DFT results

Task: estimate the r²SCAN+rVV10 result for mixed Br/F-terminated Si(100)-(2×1), made from the one-Br-per-dimer-atom surface by replacing 1.7 Br per nm² with F (periodic surface cell, 1.18 nm² in area) (remark: from a provisional projection).
Answer: ⟨ICOHP⟩ of F–Si bonds, added F bound to 1 Si -8.15 eV and ICOBI bond index of the F–Si bonds, averaged over added F with Si coordination number 1 0.67

Q: What does r²SCAN+rVV10 give for F- and NH-bearing amorphous Si3N4, restructured, with 1.7 HF/nm² adsorbed (periodic surface cell, 1.16 nm² in area) (remark: a rebuilt layer, which a real surface needn't reach; from a provisional projection; one patch of a glass that a learned potential made)?
A: The ⟨ICOHP⟩ of F–Si bonds, added F bound to 1 Si is -9.04 eV and the ICOBI bond index of the F–Si bonds, averaged over added F with Si coordination number 1 is 0.67.